Calculated properties

With DFT-PBEsol, we obtain for the Au-In-Pd compound Au3InPd4 (#164) a near-Fermi-level density of states (DOS, window half-width ≈ 0.4 eV) of 0.581 states/eV per atom.
Calculations on Sn3PbGe4Si4 (#8) (uniaxial strain ε = -1% along [010]) with revTPSS yield a near-Fermi-level density of states (DOS, window half-width ≈ 0.4 eV) of 0.068 states/eV per atom.
Calculations on the cobalt tungsten phosphide CoWP (#62) with revPBE (remark: doubtful: the average over energy may be far from the value at the Fermi level itself, and can even change the other way) yield a near-Fermi-level density of states (DOS, window half-width ≈ 0.4 eV) of 0.636 states/eV per atom.
With DFT-PBE, we obtain for ordered CoGe0.25Si0.75 (#4) (at 10 GPa) a near-Fermi-level density of states (DOS, window half-width ≈ 0.4 eV) of 0.355 states/eV per atom.
With DFT-PBE, we obtain for delta-molybdenum mononitride (#186) (biaxial ε∥ = -2%, (0001) plane) a near-Fermi-level density of states (DOS, window half-width ≈ 0.4 eV) of 0.430 states/eV per atom, a total energy per atom referenced to zero strain of 16.56 meV per atom and a mean biaxial stress (tension positive) of -12.88 GPa.
Calculations on T2-Mo5B2Si with r2SCAN+SOC yield a near-Fermi-level density of states (DOS, window half-width ≈ 0.4 eV) of 0.583 states/eV per atom.
With revTPSS, we obtain for ordered ZrGe0.25Si1.75 (#5) a near-Fermi-level density of states (DOS, window half-width ≈ 0.4 eV) of 0.328 states/eV per atom.
With DFT-PBE, we obtain for the Mn-Fe-Co-Ni compound MnFe2Co8Ni (#35) (biaxial ε∥ = -3.6%, (001) plane) a near-Fermi-level density of states (DOS, window half-width ≈ 0.4 eV) of 1.215 states/eV per atom, a spin polarization near the Fermi level of -38.98 %, a largest atomic spin magnetic moment of 2.667 μ_B and a mean biaxial stress (tension positive) of -10.26 GPa.
Calculations on ordered PtSe1.5Te0.5 (#164) (biaxial ε∥ = -2%, (0001) plane) with DFT (LDA) yield a near-Fermi-level density of states (DOS, window half-width ≈ 0.4 eV) of 0.316 states/eV per atom.
Calculations on tungsten trisulfide (#191) with vdW-DF-C09 yield a near-Fermi-level density of states (DOS, window half-width ≈ 0.4 eV) of 0.557 states/eV per atom.
Calculations on the lithium vanadium oxide Li8VO6 (#148) (biaxial ε∥ = +1%, (0001) plane) with DFT-PBE (remark: doubtful) yield a near-Fermi-level density of states (DOS, window half-width ≈ 0.4 eV) of 0.234 states/eV per atom and a spin polarization near the Fermi level of 99.29 %.
Calculations on the lanthanum vanadium oxide La2V2O9 (#12) with DFT-PBE yield a near-Fermi-level density of states (DOS, window half-width ≈ 0.4 eV) of 0.120 states/eV per atom.
Calculations on PdNi7Ge4Si4 (#6) (uniaxial strain ε = -0.8% along [001]) with DFT-r2SCAN yield a near-Fermi-level density of states (DOS, window half-width ≈ 0.4 eV) of 0.281 states/eV per atom, a total energy per atom referenced to zero strain of 0.315 meV per atom and an applied uniaxial stress (σ > 0 for tension) of -1.014 GPa.
Calculations on the tungsten titanium oxide WTiO4 (#113) with MS2 (remark: doubtful: the average over energy may be far from the value at the Fermi level itself, and can even change the other way) yield a near-Fermi-level density of states (DOS, window half-width ≈ 0.4 eV) of 0.475 states/eV per atom.
Calculations on Si7C4Ge3 (Imm2) (-3.6% biaxial strain in the (001) plane) with DFT (LDA) yield a near-Fermi-level density of states (DOS, window half-width ≈ 0.4 eV) of 0.165 states/eV per atom and a mean biaxial stress (tension positive) of -9.228 GPa.
Calculations on the Th-Co-Ga compound ThCoGa4 (#63) (uniaxial strain ε = -4.5% along [001]) with WC (remark: doubtful: the k-mesh, or the interpolation on it, may be too coarse) yield a near-Fermi-level density of states (DOS, window half-width ≈ 0.4 eV) of 0.433 states/eV per atom.
With DFT-r2SCAN, we obtain for PtAl (P4/mmm) (on the lattice of PtFe) a near-Fermi-level density of states (DOS, window half-width ≈ 0.4 eV) of 0.260 states/eV per atom.
With DFT-PBE, we obtain for the iron gallium telluride FeGa2Te4 (#111) (at 6 GPa) (remark: doubtful) a near-Fermi-level density of states (DOS, window half-width ≈ 0.4 eV) of 0.402 states/eV per atom.
Calculations on Ge2SbInTe5 (#156) with r2SCAN+rVV10+SOC yield a near-Fermi-level density of states (DOS, window half-width ≈ 0.4 eV) of 0.246 states/eV per atom.
With DFT-PBE, we obtain for RuTaNbO6 (C2/m) (remark: doubtful) a near-Fermi-level density of states (DOS, window half-width ≈ 0.4 eV) of 0.388 states/eV per atom.
Calculations on ordered W0.375Mo0.625N (#187) (at 5 GPa) with DFT-PBEsol yield a near-Fermi-level density of states (DOS, window half-width ≈ 0.4 eV) of 0.377 states/eV per atom.
Calculations on MoCoSiGe (#25) with DFT-PBE yield a near-Fermi-level density of states (DOS, window half-width ≈ 0.4 eV) of 0.763 states/eV per atom.
With DFT (LDA), we obtain for the cadmium copper gallium oxide CdCuGa4O8 (#216) a near-Fermi-level density of states (DOS, window half-width ≈ 0.4 eV) of 0.225 states/eV per atom, a spin polarization near the Fermi level of -92.94 % and a largest atomic spin magnetic moment of 0.589 μ_B.
With optB88-vdW, we obtain for the molybdenum rhenium sulfide Mo3ReS8 (#187) (at 0.5 GPa) a near-Fermi-level density of states (DOS, window half-width ≈ 0.4 eV) of 0.255 states/eV per atom.